DFT results

Compound  Symmetry  System  Theory  Remark  Result
B2 IrAl  Pm-3m  Sc substituting for Ir, 12.5% Sc  TM  -  density of electronic states g(E) within roughly 0.4 eV on either side of the Fermi level 0.438 states/eV per atom
Sc3RhGa3Si2  P31m  -  HSE  -  density of electronic states g(E) within roughly 0.4 eV on either side of the Fermi level 0.241 states/eV per atom
Ti3NbGe5Si3  P2  neutral vacant germanium site (Va_Ge) (next to 8 Ge, 2 Nb, 1 Si and 3 Ti), 36-site supercell  r²SCAN  -  density of electronic states g(E) within roughly 0.4 eV on either side of the Fermi level 0.387 states/eV per atom
La2RhNi3Si4  P-4m2  neutral vacant silicon site (Va_Si) (site 1 of 3), 30-site supercell  WC  -  density of electronic states g(E) within roughly 0.4 eV on either side of the Fermi level 0.644 states/eV per atom
A15 niobium-germanium  -  substitutional lithium impurity at the niobium site (Li_Nb), 1/24 substitution  HISS  -  density of electronic states g(E) within roughly 0.4 eV on either side of the Fermi level 0.654 states/eV per atom
AgZn2Ga  P4/mmm  substitutional aluminum impurity at the zinc site (Al_Zn), 1/16 substitution  r²SCAN  doubtful: the k-mesh, or the interpolation on it, may be too coarse  density of electronic states g(E) within roughly 0.4 eV on either side of the Fermi level 0.273 states/eV per atom
A15 Ti3Au  -  substitutional tungsten impurity at the gold site (W_Au), 6.25% W substitution  optPBE-vdW  -  density of electronic states g(E) within roughly 0.4 eV on either side of the Fermi level 1.237 states/eV per atom
Hf5Ti2C7  P-1  -  GGA-PBEsol  -  density of electronic states g(E) within roughly 0.4 eV on either side of the Fermi level 0.156 states/eV per atom
Ca2Zn3GaGe4  P-4m2  neutral carbon in an interstitial position (C_i), 30-site supercell  r2SCAN+D3(BJ)-ATM  -  density of electronic states g(E) within roughly 0.4 eV on either side of the Fermi level 0.209 states/eV per atom
iron carbide  R-3c  -  mTASK  -  density of electronic states g(E) within roughly 0.4 eV on either side of the Fermi level 0.483 states/eV per atom; DOS spin polarization near E_F -52.22 %; highest spin moment of any atom 2.434 μB
ZrTi2V3C6  P-1  neutral Ti vacancy, 24-atom cell  r²SCAN  -  density of electronic states g(E) within roughly 0.4 eV on either side of the Fermi level 0.318 states/eV per atom
BaPdSb2  P2_1/m  neutral boron in an interstitial position (B_i), 32-site supercell  MGGAC  -  density of electronic states g(E) within roughly 0.4 eV on either side of the Fermi level 0.361 states/eV per atom
RuNi3Al4  Cmmm  -  r²SCAN  -  density of electronic states g(E) within roughly 0.4 eV on either side of the Fermi level 0.448 states/eV per atom
L12 NbRu3  Pm-3m  substitutional rhenium impurity at the niobium site (Re_Nb), 1/8 substitution  HSE  -  density of electronic states g(E) within roughly 0.4 eV on either side of the Fermi level 0.800 states/eV per atom
HfTiPt3  Cmcm  -  SCAN  -  density of electronic states g(E) within roughly 0.4 eV on either side of the Fermi level 0.524 states/eV per atom
Mn6SiGe3  R3m  -  r²SCAN  -  density of electronic states g(E) within roughly 0.4 eV on either side of the Fermi level 0.567 states/eV per atom; DOS spin polarization near E_F -41.45 %; highest spin moment of any atom 2.796 μB; formation energy referenced to the R-3m phases of Mn3Ge2 and Mn3Si2 0.131 meV/atom
Sc5PdGa4  P4/mmm  neutral Sc-on-Pd antisite, 40-atom cell  GGA-PBEsol  -  density of electronic states g(E) within roughly 0.4 eV on either side of the Fermi level 0.674 states/eV per atom
Ta2WMoS8  P3m1  neutral antisite sulfur on the tungsten sublattice (S_W), 48-site supercell  r2SCAN+D3(BJ)  -  density of electronic states g(E) within roughly 0.4 eV on either side of the Fermi level 0.399 states/eV per atom
Sr2CaPt7Si2  C2/m  Ba substituting for Sr, 1 in 6  HSE12  -  density of electronic states g(E) within roughly 0.4 eV on either side of the Fermi level 0.263 states/eV per atom
Eu3Cu2Zn2P4  P-3m1  substitutional arsenic impurity at the phosphorus site (As_P) (4-fold site), 1/12 substitution  GGA-PBEsol  -  density of electronic states g(E) within roughly 0.4 eV on either side of the Fermi level 1.746 states/eV per atom; DOS spin polarization near E_F 94.73 %; total magnetization of the cell 62.99 μB; highest spin moment of any atom 6.769 μB
YGa4Al  Pmma  neutral Al-on-Ga antisite (next to 1 Al, 8 Ga and 3 Y), 48-atom cell  HSE  -  density of electronic states g(E) within roughly 0.4 eV on either side of the Fermi level 0.308 states/eV per atom
Ca2Ni3AgSb4  P-4m2  neutral vacant calcium site (Va_Ca), 30-site supercell  r²SCAN  -  density of electronic states g(E) within roughly 0.4 eV on either side of the Fermi level 0.524 states/eV per atom
Mg3Ge2  P4_32_12  -  rMS-RPBEl  -  density of electronic states g(E) within roughly 0.4 eV on either side of the Fermi level 0.309 states/eV per atom
YNi3Al2  Cmmm  -  r²SCAN  -  density of electronic states g(E) within roughly 0.4 eV on either side of the Fermi level 0.684 states/eV per atom
HfPtNiZn  F-43m  neutral Zn-on-Pt antisite, 32-atom cell  r2SCAN+SOC  -  density of electronic states g(E) within roughly 0.4 eV on either side of the Fermi level 0.532 states/eV per atom
PtPd14Bi  Amm2  neutral antisite platinum on the palladium sublattice (Pt_Pd) (site 7 of 7), 32-site supercell  r²SCAN  -  density of electronic states g(E) within roughly 0.4 eV on either side of the Fermi level 1.435 states/eV per atom
SrPd2GeP  I4mm  neutral vacant phosphorus site (Va_P), 25-site supercell  GGA-PBEsol  -  density of electronic states g(E) within roughly 0.4 eV on either side of the Fermi level 0.470 states/eV per atom
SrMg6La5  C2/m  neutral antisite magnesium on the lanthanum sublattice (Mg_La) (site 3 of 3), 24-site supercell  r²SCAN  -  density of electronic states g(E) within roughly 0.4 eV on either side of the Fermi level 1.008 states/eV per atom
TiPdSi2  P4/mmm  -  optB88-vdW  -  density of electronic states g(E) within roughly 0.4 eV on either side of the Fermi level 0.520 states/eV per atom
MnFe3Co  I4mm  neutral vacant iron site (Va_Fe) (next to 4 Fe and 4 Mn), 25-site supercell  GGA-PBEsol  -  density of electronic states g(E) within roughly 0.4 eV on either side of the Fermi level 1.078 states/eV per atom; DOS spin polarization near E_F 14.79 %; total magnetization of the cell 48.93 μB; highest spin moment of any atom 2.700 μB
Au4In3Sn3  P3m1  substitutional copper impurity at the gold site (Cu_Au) (site 1 of 4), 1/12 substitution  r²SCAN  -  density of electronic states g(E) within roughly 0.4 eV on either side of the Fermi level 0.342 states/eV per atom
Mg4Ir2GeSi  P-6m2  Sb substituting for Ge, 1 in 4  HSE  -  density of electronic states g(E) within roughly 0.4 eV on either side of the Fermi level 0.179 states/eV per atom